Calculated properties

KReBr6 in R-3, -3% biaxial strain in the (0001) plane
functional: DFT-r2SCAN
net magnetization: 0.2 μB/atom

moncheite (platinum ditelluride), ε_biax = +2% in the (0001) plane, all other strains zero
functional: DFT (LDA)
density of states within about 0.2 eV of the Fermi energy: 0.428 states/eV per atom
mean Fermi speed: 5.326 10⁵ m/s
energy difference ΔE with respect to the unstrained lattice: 13.05 meV atom⁻¹
avg. in-plane stress (+ = tension): 4.225 GPa

CCl2OS in P2_1/c
functional: rVV10
bulk modulus K: 12 GPa

Ba3MgTa2Se9 in P-3m1
functional: DFT-PBEsol
atomic volume: 26 A^3/atom

scandium dioxide (ScO2) in C2/m, ε_biax = +1.2% in the (001) plane
functional: DFT-PBEsol
orientationally averaged effective hole mass (harmonic average): 1.658 m₀
energy difference ΔE with respect to the unstrained lattice: 2.730 meV atom⁻¹
avg. in-plane stress (+ = tension): 3.433 GPa

rhombohedral lanthanum aluminium oxide in R-3c
functional: vdW-DF2
remark: doubtful
orientationally averaged effective hole mass (harmonic average): 1.686 m₀

Ta4Mo in R-3m
functional: EAM (force field)
elastic constant C44: 69.93 GPa
Hill-averaged Poisson ratio: 0.330
longitudinal acoustic velocity (polycrystalline average): 4.436 km s⁻¹
aggregate shear-wave velocity VS: 2.232 km s⁻¹
Debye temperature from elastic constants: 287.2 K

C3H7NO2Se in P2_12_12_1
functional: MACE-MPA-0+D3(BJ) (machine-learned potential)
atomic volume: 10 A^3/atom